Calculated properties

formula & space group & method & result \\
\hline
trigonal Li2TiP2 & P-3m1 & DFT-PBEsol & formation energy per atom -0.80 eV/atom \\
rhombohedral Ca2CoNbO6 & R-3 & r2SCAN+U & average volume per atom 11.1 Å3/atom \\
tetragonal NbCu2Ga5 & I4/mmm & DFT (r2SCAN) & average volume per atom 14.6 Å3/atom \\
trigonal NaHfSe2 & P-3m1 & DFT (LDA) & magnetic moment 0.00 μ_B/atom \\
rock-salt yttrium nitride & Fm-3m & r2SCAN+rVV10 & electron effective mass 0.22 m0 \\
hexagonal ZrSb & P6_3/mmc & r2SCAN+rVV10 & ρ 7.00 g/cm3; E_coh 5.19 eV/atom; DOS at EF 0.655 per eV per atom \\
tetragonal KCuIn2S4 & I-4m2 & DFT (r2SCAN) & ρ 4.02 g/cm3 \\
orthorhombic Cs2TeSe4 & Cmcm & G0W0@r2SCAN (with r2SCAN's spin-orbit coupling added) & computed direct QP gap (G₀W₀+SOC) 2.03 eV; computed Eg,dir − Eg (G0W0+SOC) 0.05 eV \\